1. self-trapped holes (a peroxide at charge +2) in amorphous InGaZnO4, on atoms within a few Å of an O site at the top of the valence band, originally bonded to Zn at 1.91 Å, In at 2.04 Å, In at 2.10 Å: r2SCAN (remark: a learned potential made the glass; not checked against measurements, and a related check on crystals missed; a single hole may be bound too weakly; one site in one model) (2+/+) double donor level below the conduction band 1.36 eV, (+/0) donor level below the conduction band 1.37 eV, (2+/+) double donor level above the valence band 0.03 eV, (+/0) donor level above the valence band 0.02 eV